Simulation summary

Task: estimate the transition-state theory on ωB97M-V//r²SCAN+rVV10 result for the reaction OH* + aniline → NHPh* + H2O on a-HfO$_2$ with a surface OH coverage of 6.7 per nm² (1.19 nm² cell, gas at 10 Pa) (remark: r2SCAN+rVV10 missed its lab check on sticking probabilities; one patch of a glass that a learned potential made).
Answer: log10 of the net rate per site in s⁻¹, ignoring competing reactions (150 °C) -2.3, log10 of the net rate per site in s⁻¹, ignoring competing reactions (250 °C) 0.6, log10 of the net rate per site in s⁻¹, ignoring competing reactions (350 °C) 1.0 and log10 of the net rate per site in s⁻¹, ignoring competing reactions (450 °C) 1.0